DFT results

| crystal | symmetry | system | method | remark | substitution energy [eV] |
|---|---|---|---|---|---|
| AgGaTe2 | I-42d | Zr substituting for Ag, 1 in 8 | r²SCAN | - | 0.9 |
| Y3Sc2InN6 | Cm | La on the Y site (site 2 of 3), site fraction 1/6 | HSE | doubtful: it includes the strain energy of another functional's geometry | 1.7 |